Calculated properties

Q: What does GGA-PBEsol give for Fe (elemental iron) (space group Im-3m) (under (123)[-1-11] shear, all other stress components relaxed)?
A: The volume change (at 18.7% shear strain) is 1.5 %, the volume change (at 21% shear strain) is 1.7 % and the volume change (at 24.5% shear strain) is 2.1 %.

Task: estimate the r2SCAN on HSE06 geometries result for the Sn-Be pair (Sn(C)–Be(C)) in C (carbon) (space group Fd-3m) (charge -1, spin 1/2, about C3v symmetry, nucleus: C with 4 C at 1.52 to 1.57 Å and 1 Be at 2.06 Å, 2.06 Å from the atom with the most spin, mean of 3 alike) (remark: in a test radical the isotropic part was over 25% off the all-electron value).
Answer: isotropic ¹³C hyperfine coupling a 20.7 MHz and axial ¹³C hyperfine coupling b (A∥ = a + 2b) 2.07 MHz

Task: estimate the r2SCAN on HSE06 geometries result for Mg on Hf's site next to W on Hf's site in monoclinic HfO2 (space group P21/c) (charge -1, spin 1/2, about C1 symmetry, nucleus: O with 1 W at 1.93 Å and 2 Hf at 2.13 to 2.17 Å, 1.93 Å from the atom with the most spin).
Answer: quadrupole coupling eQVzz/h of ¹⁷O -2.41 MHz and net spin on the atom (in its Voronoi cell) 0.034 electrons

Task: estimate the LC-ωPBE-D3(BJ)/SMD//B3LYP-D4 result for the aqueous-phase oxidation of Si(OH)F2-GeH3 (a cluster representing SiGe) at the Si-Ge bond by the HO2⁻ ion (stepwise oxidation mechanism, 3 additional explicit waters, etchant concentration 1 mol/L) (remark: this method missed its lab check; no saddle was found, so a constrained structure stands in for it).
Answer: Gibbs energy of the first transition state relative to the separated reactants (Si-O forms, 25 °C) 17.2 kJ/mol